- BaSnF6 (Cmme): r²SCAN (remark: has imaginary modes) most negative phonon frequency -24 cm^-1, highest phonon frequency ω$_{max}$ 590 cm^-1, highest longitudinal-optic mode frequency at the Brillouin zone centre 588 cm^-1
- K$_{3}$Mg(CO$_{3}$)(PO$_{4}$) (Pmmn): r²SCAN (remark: has imaginary modes) most negative phonon frequency -18 cm^-1, highest phonon frequency ω$_{max}$ 1569 cm^-1, highest longitudinal-optic mode frequency at the Brillouin zone centre 1569 cm^-1
- Ge$_{4}$Se$_{3}$S (Pmn2$_{1}$): r²SCAN (remark: has imaginary modes) most negative phonon frequency -80 cm^-1, highest phonon frequency ω$_{max}$ 277 cm^-1, highest longitudinal-optic mode frequency at the Brillouin zone centre 256 cm^-1
- SrMg$_{2}$MnSe$_{4}$ (Cmcm): r²SCAN (remark: has imaginary modes) most negative phonon frequency -45 cm^-1, highest phonon frequency ω$_{max}$ 291 cm^-1, highest longitudinal-optic mode frequency at the Brillouin zone centre 290 cm^-1
- LiTi$_{2}$O$_{4}$ (P2/m): r²SCAN+U (remark: has imaginary modes) most negative phonon frequency -535 cm^-1
- CaCu$_{2}$SiSe$_{4}$ (I$\bar{4}$2m): r²SCAN (remark: has imaginary modes) most negative phonon frequency -43 cm^-1, highest phonon frequency ω$_{max}$ 435 cm^-1, highest longitudinal-optic mode frequency at the Brillouin zone centre 435 cm^-1
- InSb$_{2}$Se (C2/m): r²SCAN+rVV10 (remark: has imaginary modes) most negative phonon frequency -24 cm^-1
- Sr$_{5}$Ag$_{2}$F$_{12}$ (C2/m): r²SCAN (remark: has imaginary modes) most negative phonon frequency -64 cm^-1, highest phonon frequency ω$_{max}$ 415 cm^-1, highest longitudinal-optic mode frequency at the Brillouin zone centre 415 cm^-1
- 1T-NbS2 (P-3m1): r²SCAN+rVV10 (remark: has imaginary modes) most negative phonon frequency -30 cm^-1, highest phonon frequency ω$_{max}$ 414 cm^-1
- BaCaTi$_{2}$N$_{4}$ (P4mm): r²SCAN (remark: has imaginary modes) most negative phonon frequency -19 cm^-1, highest phonon frequency ω$_{max}$ 862 cm^-1, highest longitudinal-optic mode frequency at the Brillouin zone centre 862 cm^-1
- Cu3Au-type Ni$_{3}$Pt: r²SCAN (remark: has imaginary modes) most negative phonon frequency -119 cm^-1, highest phonon frequency ω$_{max}$ 276 cm^-1
- BaHgSnS$_{4}$ (Ama2): r²SCAN+rVV10 (remark: has imaginary modes) most negative phonon frequency -13 cm^-1, highest phonon frequency ω$_{max}$ 394 cm^-1, highest longitudinal-optic mode frequency at the Brillouin zone centre 394 cm^-1